Computed values

* RbNaMn<sub>2</sub>P<sub>2</sub> (P4/nmm), transition: Néel: r2SCAN fit to orders Weiss constant from a fit to ordered spin states -2458 K
* Mn<sub>2</sub>F<sub>5</sub> (P-1): r2SCAN+U fit to orders Weiss constant from a fit to ordered spin states 230 K, Néel temperature in the mean-field approximation from a fit to the energies of magnetic configurations 310 K; vs lab value: Mn2F5 (phase not stated): Curie-Weiss temperature -45 K (magnetic susceptibility)
* SrCo<sub>2</sub>O<sub>4</sub> (Ama2), transition: Néel: r2SCAN+U fit to orders Weiss constant from a fit to ordered spin states -1124 K, magnon bandwidth W from a fit to the energies of magnetic configurations 134 meV, magnon speed from a fit to the energies of magnetic configurations 39.0 km/s
* MgNiO2 (C2/m), transition: Curie: r2SCAN fit to orders Weiss constant from a fit to ordered spin states -248 K
* NaScV<sub>3</sub>O<sub>5</sub> (Pmc2<sub>1</sub>), transition: Néel: r2SCAN+U fit to orders Weiss constant from a fit to ordered spin states -1583 K
* Ni2SiO4 (Fd-3m), transition: Néel: r2SCAN+U fit to orders Weiss constant from a fit to ordered spin states 11 K
* MnO (P-6m2), transition: Néel: r2SCAN+U fit to orders Weiss constant from a fit to ordered spin states -631 K, magnon bandwidth W from a fit to the energies of magnetic configurations 43 meV, magnon speed from a fit to the energies of magnetic configurations 16.4 km/s; vs lab value: MnO (fcc, Fm-3m): Curie-Weiss temperature -610 K
* CsVCl<sub>3</sub> (P6<sub>3</sub>/mmc), transition: Néel: r2SCAN+U+rVV10 fit to orders Weiss constant from a fit to ordered spin states -541 K, magnon bandwidth W from a fit to the energies of magnetic configurations 85 meV, magnon speed from a fit to the energies of magnetic configurations 38.5 km/s